Ta5Nb6Pd (Immm), (001) surface, 6.9 Å film; DFT (PBEsol); electronic DOS in a window of about ±0.2 eV centered on the Fermi energy 1.427 states/eV per atom
Ti4TaCo5 (P4/mmm); DFT (r2SCAN); electronic DOS in a window of about ±0.2 eV centered on the Fermi energy 0.576 states/eV per atom; spin polarization around the Fermi energy 68.76 %; largest local spin magnetic moment μ_spin 1.541 μB
B19 MoRh, (001) slab, slab thickness = 9.6 Å; HISS; electronic DOS in a window of about ±0.2 eV centered on the Fermi energy 0.747 states/eV per atom
Zr3Ga3Al, film with its surfaces parallel to the (100) planes, ≈10-Å-thick layer, indices in the ordered crystal's lattice basis; vdW-DF2; electronic DOS in a window of about ±0.2 eV centered on the Fermi energy 0.494 states/eV per atom
Nb4N5 (I4/m), (110) slab, slab thickness = 14.5 Å; hybrid DFT (HSE06); electronic DOS in a window of about ±0.2 eV centered on the Fermi energy 0.135 states/eV per atom
Au3Sn2Ge2 (C2/m), (001) slab, slab thickness = 12.5 Å; hybrid DFT (HSE06) (remark: doubtful); electronic DOS in a window of about ±0.2 eV centered on the Fermi energy 0.415 states/eV per atom
Y4RuIr2 (R-3m), (0001) slab, slab thickness = 15.5 Å; hybrid DFT (HSE06); electronic DOS in a window of about ±0.2 eV centered on the Fermi energy 0.461 states/eV per atom
MgAgSn (F-43m); r2SCAN+SOC; electronic DOS in a window of about ±0.2 eV centered on the Fermi energy 0.346 states/eV per atom; average electron speed at the Fermi level 9.905 10⁵ m/s
LaCuGa (P-62m), (10-10) slab, slab thickness = 18.2 Å; r2SCAN+SOC; electronic DOS in a window of about ±0.2 eV centered on the Fermi energy 0.656 states/eV per atom
Pd4CuAl3 (P4/mmm); SCAN+rVV10 (remark: doubtful); electronic DOS in a window of about ±0.2 eV centered on the Fermi energy 0.299 states/eV per atom
Ti (P6/mmm); DFT (r2SCAN); electronic DOS in a window of about ±0.2 eV centered on the Fermi energy 0.839 states/eV per atom; average electron speed at the Fermi level 2.239 10⁵ m/s
YbFe2 (P6_3/mmc), (10-10) slab, slab thickness = 4.3 Å; DFT (r2SCAN) (remark: 4f moments left out); electronic DOS in a window of about ±0.2 eV centered on the Fermi energy 0.629 states/eV per atom; spin polarization around the Fermi energy -53.82 %; largest local spin magnetic moment μ_spin 2.810 μB
MnCo2 (Cmcm); DFT (r2SCAN); electronic DOS in a window of about ±0.2 eV centered on the Fermi energy 1.096 states/eV per atom
Nb3W2Mo3 (P-1); DFT (r2SCAN); electronic DOS in a window of about ±0.2 eV centered on the Fermi energy 0.449 states/eV per atom
Fe7Ni2 (P-3m1), (0001) slab, slab thickness = 14.6 Å; DFT (PBEsol); electronic DOS in a window of about ±0.2 eV centered on the Fermi energy 1.216 states/eV per atom; spin polarization around the Fermi energy -58.61 %; largest local spin magnetic moment μ_spin 2.793 μB
IrCo, (010) film, about 8 Å thick ({0001} on the underlying hexagonal axes); hybrid DFT (HSE06); electronic DOS in a window of about ±0.2 eV centered on the Fermi energy 0.414 states/eV per atom; spin polarization around the Fermi energy 15.06 %; largest local spin magnetic moment μ_spin 2.353 μB
La3PdGa3Ge2 (P-62m); MS0; electronic DOS in a window of about ±0.2 eV centered on the Fermi energy 0.391 states/eV per atom
Nb5In2 (C2/m), (100) slab, slab thickness = 14.9 Å; GAM; electronic DOS in a window of about ±0.2 eV centered on the Fermi energy 0.849 states/eV per atom
SrRhBi (P21/m), (010) surface, 6.8 Å film; optB88-vdW; electronic DOS in a window of about ±0.2 eV centered on the Fermi energy 0.919 states/eV per atom
YZnNiGe2 (I-4m2), (100) surface, 8.0 Å film; DFT (PBEsol); electronic DOS in a window of about ±0.2 eV centered on the Fermi energy 0.554 states/eV per atom
Ti3Fe2Pd, (110) film, about 8 Å thick (on the ordered crystal's own axes), with Mn for the outermost Fe; hybrid DFT (HSE06); electronic DOS in a window of about ±0.2 eV centered on the Fermi energy 0.512 states/eV per atom
InSn2 (I4/mmm), (001) slab, slab thickness = 22.1 Å; LDA+SOC; electronic DOS in a window of about ±0.2 eV centered on the Fermi energy 0.533 states/eV per atom
CaY4Pt5, film with its surfaces parallel to the (101) planes, ≈10-Å-thick layer, film plane {510} in the underlying cubic frame; BLYP; electronic DOS in a window of about ±0.2 eV centered on the Fermi energy 0.544 states/eV per atom
Sr4Cu2Al3 (C2/m), (110) slab, slab thickness = 15.5 Å; BEEF-vdW; electronic DOS in a window of about ±0.2 eV centered on the Fermi energy 0.744 states/eV per atom